{"formula": "spinel MgSc₂Te₄", "xc": "derived from HSE06, and from the study of doping limits (r2SCAN, against HSE06's band edges)", "energy difference between the n-type and p-type doping limits [eV]": 1.79}
{"formula": "magnesium germanium phosphide (MgGeP₂)", "sg": "No. 122", "xc": "derived from HSE06+D3, and from the study of doping limits (r2SCAN, against HSE06's band edges)", "energy difference between the n-type and p-type doping limits [eV]": 1.42}
{"formula": "PtIn₆Ge₂O₉", "sg": "No. 225", "xc": "derived from HSE06, and from the study of doping limits (r2SCAN, against HSE06's band edges)", "energy difference between the n-type and p-type doping limits [eV]": 1.84}
{"formula": "Zn2TeS", "sg": "Cm", "xc": "derived from HSE06, and from the study of doping limits (r2SCAN, against HSE06's band edges)", "energy difference between the n-type and p-type doping limits [eV]": 2.59}
{"formula": "Sc3InS6", "sg": "R3", "xc": "derived from HSE06, and from the study of doping limits (r2SCAN, against HSE06's band edges)", "energy difference between the n-type and p-type doping limits [eV]": 1.61}
{"formula": "YCuSe₂", "sg": "No. 14", "xc": "derived from HSE06, and from the study of doping limits (r2SCAN, against HSE06's band edges)", "energy difference between the n-type and p-type doping limits [eV]": 0.85}
{"formula": "AgMgGaTe₃", "sg": "No. 8", "xc": "derived from HSE06, and from the study of doping limits (r2SCAN, against HSE06's band edges)", "energy difference between the n-type and p-type doping limits [eV]": 0.80}
{"formula": "Cu₂Hg₃S₄", "sg": "No. 15", "xc": "derived from HSE06, and from the study of doping limits (r2SCAN, against HSE06's band edges)", "energy difference between the n-type and p-type doping limits [eV]": 0.55}
{"formula": "Ag₂BeSiS₄", "sg": "No. 82", "xc": "derived from HSE06, and from the study of doping limits (r2SCAN, against HSE06's band edges)", "energy difference between the n-type and p-type doping limits [eV]": 1.52}
{"formula": "Cu₂MgGeTe₄", "sg": "No. 121", "xc": "derived from HSE06, and from the study of doping limits (r2SCAN+rVV10, against HSE06's band edges)", "energy difference between the n-type and p-type doping limits [eV]": 0.47}
{"formula": "Zn₂HfO₄", "sg": "No. 91", "xc": "derived from HSE06, and from the study of doping limits (r2SCAN, against HSE06's band edges)", "energy difference between the n-type and p-type doping limits [eV]": 2.03}
{"formula": "Li₂ZnGeTe₄", "sg": "No. 82", "xc": "derived from HSE06+D3, and from the study of doping limits (r2SCAN, against HSE06's band edges)", "energy difference between the n-type and p-type doping limits [eV]": 0.68}